Q: What does RPBE//rev-vdW-DF2 give for the elementary step Rh(acac)(CO)2* → Rh(CH3C(O)CHC(CH2)O)(CO)2* + H* on CO-precovered Rh(211) (7.3 CO/nm²) (1.78 nm² cell, acac: acetylacetonate) (remark: the barrier may be too high, as the path starts above the reactants' lowest state)?
A: The energy of the transition state relative to the gas-phase reactant is 2.38 eV.